SnSi9 [I-4] by SevenNet-0 (machine-learned potential) -> G_VRH 38.71 GPa, Hill Young's modulus E_H 99.84 GPa, elastic constant C11 125.5 GPa, elastic constant C12 53.27 GPa, elastic constant C13 58.33 GPa, elastic constant C33 120.5 GPa